Computed values

compound	space group	case	functional	result
Zr6RuTe2	P31m, no. 157	neutral Ru_Zr center (14-fold site), 27 atoms/cell	HSE06	density of states within about 0.4 eV of the Fermi energy 0.537 states/eV per atom
Ta7VCr2Mn2	I4mm	-	PET-OMat-S (machine-learned potential)	compression modulus 206 GPa